{"compound": "4H-SiC", "space_group": "P63mc, no. 186", "system": "Mg at the Si position adjacent to Mg at the Si position, hk configuration on the Si sublattice, M = 3 μB (q = -1) and 2 μB (q = -2), metastable geometry in the -2 charge state", "method": "HISS", "remark": "the spin is unsure; the pair isn't bound at some charges; such values missed their lab check", "emission linewidth at 0 K for electron capture by the -1 charge state [eV]": 0.48, "full width at half maximum of the emission band at 0 K for hole capture at charge -2 [eV]": 0.42}
{"compound": "bare AlN (10-10) substrate", "system": "surface Al atom (bonded to 3 N, and to N of the adsorbate; 0.2 Å above the adsorbate-free surface's top heavy atom) beside the adsorbed product of the step SiH3(NiPr2) → SiH3* + NiPr2*, surface concentration Γ = 1.08 nm⁻²", "method": "r2SCAN on r2SCAN+rVV10 geometries", "remark": "the product may have lower forms", "initial-state Bader charge of Al (no core hole) [e]": 2.41, "Bader charge on core-ionised Al, counting the hole's positive charge [e]": 2.67}
{"compound": "zinc blende CdTe", "space_group": "F-43m, no. 216", "system": "H interstitial, N↑ − N↓ equivalent to 1 μB at q = 0 and 0 μB at q = -1", "method": "DFT (r2SCAN)", "remark": "one charge is never the lowest (negative U); one vibration describes it poorly; such barriers missed their lab check, and real ones can be far lower", "ΔEb for electron capture, q = 0 (classical, from potential energy curves along the configuration coordinate) [eV]": 0.57}
{"compound": "gaseous In(SiH3)2", "system": "name: bis(silyl)indium", "method": "G0W0@ωB97X-D3(BJ)//ωB97X-D3(BJ)", "remark": "not checked against measurements", "binding energy of occupied level 7, counted from the highest, with levels of like energy grouped [eV]": 17.6, "binding energy of occupied level 8, counted from the highest, with levels of like energy grouped [eV]": 24.3, "binding energy of occupied level 9, counted from the highest, with levels of like energy grouped [eV]": 24.6}
{"compound": "a-In–Ga–Zn–O with cation ratio In:Ga:Zn = 2:3:1", "system": "Ga atom (bonded to 4 O; 3.32 Å from the defect) at interstitial H (charge +1; as a hydroxyl; nearest metals Ga at 2.5 Å, Zn at 2.6 Å, Zn at 2.8 Å, In at 2.9 Å and In at 2.9 Å)", "method": "LAK on r2SCAN geometries", "remark": "such values missed their lab check; a learned potential made the glass", "⁷¹Ga quadrupolar coupling constant C_Q [MHz]": -1.5}
{"compound": "the reaction CH3OH* → CH2OH* + H* on Ru(0001) precovered with 1.9 chd per nm²", "system": "1.59 nm² cell, chd: 1,3-cyclohexadiene", "method": "rev-vdW-DF2", "remark": "not checked against measurements", "ΔE_rxn (species adsorbed separately) [eV]": -0.14}
{"compound": "SiH3Cl* → SiH2Cl* + H* on F-precovered, Si-terminated NbSi2(10-12) (16.3 F/nm²)", "system": "surface cell area 1.53 nm²", "method": "rev-vdW-DF2", "remark": "this method missed its lab check on clean surfaces' barriers; the layer has a lower arrangement that the search missed; the surface itself rearranges; the layer rearranges into a lower form than its reference; may include a further rebuilding of the surface; only an estimate, as no saddle converged", "ETS relative to the gas-phase reactant [eV]": 0.98, "coverage-induced shift of the transition-state energy from its clean-surface value, both relative to the gas phase [eV]": 1.96}
{"compound": "HfO2", "space_group": "Pca21, no. 29", "system": "Sr at the Hf position, N↑ − N↓ equivalent to 0 μB at q = 0 and 1 μB at q = -1", "method": "DD-r2SCAN", "remark": "a lower electronic state was found; one charge is never the lowest (negative U); such barriers missed their lab check, and real ones can be far lower", "ΔEb for hole capture, q = -1 (classical, from potential energy curves along the configuration coordinate) [eV]": 0.21}
{"compound": "zircon (ZrSiO4)", "system": "Al at the Si position, charge 0, spin 1/2, about Cs symmetry, nucleus: Si with 4 O at 1.62 to 1.63 Å, 3.55 Å from the atom with the most spin, mean of 2 alike", "method": "PBEsol on HSE06 geometries", "remark": "a lower, rearranged state exists; the isotropic part lacks core polarization", "²⁹Si isotropic hyperfine coupling constant [MHz]": 1.86, "silicon-29 dipolar hyperfine coupling constant (A∥ − A_iso)/2 [MHz]": -0.17}
{"compound": "(0001)-oriented β-Si3N4 with 6.0 NH2 and 6.0 NH surface species per nm²", "system": "band of the antisymmetric N-H stretch of weakly hydrogen-bonded NH2 bonded to Si (one mode per cell) at the reacting site after the step N-HfCl3* + N2H4 → N-HfCl2(NHNH2)* + HCl (earlier: HfCl4 binds at N-H and loses Cl as HCl), cell area 1.5 nm²", "method": "r2SCAN+rVV10", "remark": "such values missed their lab check in r2SCAN+rVV10; the product may have lower forms; rough for a hydrogen-bonded group", "anharmonicity-corrected wavenumber (Morse model) [1/cm]": 3444}
{"compound": "SiBrI3* → SiI3* + Br* on Si-terminated HfSi(210) (b < c < a)", "method": "rev-vdW-DF2", "remark": "it probably has a faster way to split; a reactant or product has no intact minimum", "d(Br–Si) at the transition state for the bond being cleaved [angstrom]": 2.92, "magnitude of the imaginary vibrational wavenumber at the saddle point, slab kept rigid [1/cm]": 11, "net charge on the adsorbate at the saddle point (Bader partitioning) [e]": -1.43}
{"compound": "amorphous In2O3", "system": "O atom (bonded to 4 In; 3.72 Å from the defect) at an O vacancy with one H 2.6 Å away (charge -1; as H on metal; the missing O was bonded to 4 In; the metals nearest to the vacant site are In at 1.8 Å, In at 2.1 Å, In at 2.3 Å, In at 3.0 Å and In at 3.9 Å)", "method": "HSE06 on r2SCAN geometries", "remark": "such values missed their lab check; a learned potential made the glass; it may ionize in a larger cell; metals trap two of the electrons, and in HSE06 such forms are almost never as stable as charge +1", "nuclear quadrupole coupling constant C_Q of ¹⁷O [MHz]": -1.86}
{"compound": "MoSi2", "space_group": "I4/mmm, no. 139", "system": "(001) cleavage with Cu replacing Mo atoms at the fracture plane, C11b-type structure, Cu coverage 2.44 nm⁻² (1 per 4 in-plane primitive cells), neutral supercell, cut across a 1.33 Å interplanar gap, both faces Si-terminated", "method": "PBEsol on rescaled r2SCAN geometries", "remark": "not checked against measurements", "segregation energy per Cu atom from the bulk to the relaxed fracture surface (negative for an embrittler) [eV]": -2.06, "relative change in relaxed cleavage energy compared with the pristine crystal [%]": -15.4, "relaxed work of separation W_sep (both surfaces combined) [J m-2]": 4.46}
{"compound": "ZnInGaO4", "space_group": "R3m, no. 160", "system": "Zr at the Ga position, modeled as ordered, q = +1 defects at 1E20/cm³, no phonon scattering by electrons or holes", "method": "r2SCAN + T-matrix and Boltzmann transport", "remark": "this method missed its lab check on dopants that give free carriers; the defect's scattering is probably a little low; the real, disordered material conducts heat much less well", "average inverse phonon lifetime due to defects at 1.5 THz [ns⁻¹]": 0.57}
{"compound": "polar orthorhombic (Pca21) Hf0.75Zr0.25O2 with Gd on 12.5% of the cation sites and compensating vacancies on 3.12% of the O sites", "system": "stress-free, one quasi-random Hf21Zr7Gd4O62 cell, uniform polarization reversal with the polar and spacer layers swapping roles", "method": "DFT-PBEsol", "remark": "not checked against measurements", "energy barrier for polarization reversal [meV per formula unit]": 46.0, "energy difference between the reversed and initial states at fixed dopant positions [meV per formula unit]": 44.5, "½ΔP on switching, c-axis component [μC cm⁻²]": 41.2}
{"compound": "an extra Ti atom in porous organosilicate glass (SiCOH) with two methyl groups to three Si", "system": "Fermi level at mid-gap", "method": "PBEsol on r2SCAN geometries", "remark": "not checked against measurements; the glass is a bond-switching model; a higher charge may be more stable", "energetically favoured charge state [e]": 1}
{"compound": "V2AlC", "space_group": "P63/mmc", "system": "K migration by the vacancy mechanism, on Al's site, paired with a vacancy of Al", "method": "PBEsol on r2SCAN geometries", "remark": "the same calculation in r2SCAN missed its lab check", "activation energy of diffusion at a fixed vacancy concentration [eV]": 0.30}
{"compound": "Nb2N", "space_group": "P-31m, no. 162", "system": "Ir interstitial", "method": "DFT (r2SCAN)", "Ir Bader charge [e]": -1.44, "Ir site moment, m(Ir) [μ_B]": 0, "relaxation volume [Å^3]": 19.4, "minimum Ir-Nb distance [angstrom]": 2.30, "minimum Ir-N distance [angstrom]": 2.38}
{"compound": "amorphous Al2O3 with 7.2 F atoms/nm²", "system": "surface Al atom (bonded to F and 3 O, and to O of the adsorbate; 1.5 Å below the adsorbate-free surface's top heavy atom) beside intact adsorbed AlMe2(OiPr), surface concentration Γ = 0.90 nm⁻²", "method": "r2SCAN ΔSCF on r2SCAN+rVV10 geometries", "remark": "its lab check passed, but had no case like this; one small patch, and a learned potential made the glass; the surface is metastable, as it has a lower form; its calibration, in a metal, may not carry over; a bond of the surface opens", "binding energy Eb of the aluminum 2p3/2 level with respect to the vacuum level of the surface without adsorbates (calibrated to one measured line) [eV]": 81.59}
{"compound": "HfO2 with the monoclinic P21/c structure, Be acceptors on 3.12% of the cation sublattice, O-site vacancies (1.56%) providing charge compensation", "system": "polar-phase (111) in-plane lattice, ε∥ = -2%, this phase in its lowest-energy epitaxial orientation, single quasirandom Hf31BeO63 supercell", "method": "r2SCAN+rVV10", "remark": "the monoclinic phase is strongly distorted", "mass density [g cm⁻³]": 10.003, "effective polar vibrational mode frequency [1/cm]": 311}
{"compound": "amorphous In-Zn oxide (In:Zn = 1:2)", "system": "O atom (bonded to 1 In and 3 Zn; 3.75 Å from the defect) at an O vacancy (charge +2; the missing O was bonded to 1 In and 3 Zn; nearest metals Zn at 1.8 Å, In at 2.5 Å, Zn at 2.5 Å, Zn at 2.6 Å and In at 3.3 Å)", "method": "HSE06 on r2SCAN geometries", "remark": "such values missed their lab check; a learned potential made the glass; includes a lasting rearrangement of the glass", "nuclear quadrupole coupling constant C_Q of ¹⁷O [MHz]": -1.93}
{"compound": "bare (111)-oriented platinum surface", "system": "ordered monolayer of the phosphonic acid C11H25O4P (R-PO(OH)2 → RPO3H* + ½ H2, R = 11-hydroxyundecyl), packing density 5 molecules/nm², 1 per supercell", "method": "rev-vdW-DF2", "remark": "not checked against measurements", "work function Φ of the uncoated substrate [eV]": 5.98}
{"compound": "LiNbO3-type LiTaO3", "system": "Co at the Ta position", "method": "DFT (r2SCAN)", "m_loc(Co), q = +1, PAW-sphere projection [μ_B]": 1.48, "m_loc(Co), q = 0, PAW-sphere projection [μ_B]": 1.29, "m_loc(Co), q = -1, PAW-sphere projection [μ_B]": 0.87, "m_loc(Co), q = -3, PAW-sphere projection [μ_B]": 2.66}
{"compound": "amorphous SiO2 with 4.1 OH/nm²", "system": "band of the Si-O stretch of OH bonded to Si (the lower in wavenumber of 2 such; one mode per cell) at the reacting site before the step O-H* + O-Hf(C5H5)(NMe2)2* → (O)2Hf(C5H5)(NMe2)* + HNMe2 (earlier: HfCp(NMe2)3 binds at O-H and loses NMe2 as HNMe2), cell area 1.5 nm²", "method": "rev-vdW-DF2", "remark": "not checked against measurements; one small patch, and a learned potential made the glass", "infrared intensity I⊥ (per cell, field perpendicular to the surface plane) [km/mol]": 1.2}